{"compound": "CoRuAl", "space_group": "F-43m", "method": "LAK", "density of states within about 0.2 eV of the Fermi energy [states/eV per atom]": 0.623, "DOS spin polarization near EF [%]": -58.89, "max. atomic spin moment ms [Bohr magnetons]": 2.147}